Formula	Space group	Case	Theory	Volume [Å³/atom]
Al2GaP2As	#107	-	GFN1-xTB (tight binding)	17.4
CsTaAs2O8	#12	-0.5% biaxial strain in the (010) plane	HSE06	18.5